Calculated properties

| compound | space group | system | functional | thermopower S with 1e+18 carriers/cm³ at 600 K [μV/K] | thermopower S with 1e+19 carriers/cm³ at 600 K [μV/K] | thermopower S with 1e+20 carriers/cm³ at 600 K [μV/K] | thermopower S with 1e+21 carriers/cm³ at 600 K [μV/K] |
|---|---|---|---|---|---|---|---|
| hexagonal Nb₂SrBa₃O₉ | #194 | holes in the valence band | r2SCAN + spin-orbit coupling | 722 | 524 | 327 | 146 |